First-principles data

* Ag2HgSiTe4 (space group I-42m): r2SCAN+rVV10 highest principal lattice thermal conductivity (LTC) at room temperature from an r2SCAN phonon BTE calculation 0.51 W/m-K